First-principles data

- Sn substituting for Si at the (011) twin boundary in C54 TiSi2, 0.88 solute atoms per nm², with a the shortest axis and c the longest: RPBE (remark: not checked against measurements) segregation energy at the most favorable site relative to the corresponding bulk TiSi2 site, negative if segregating -0.11 eV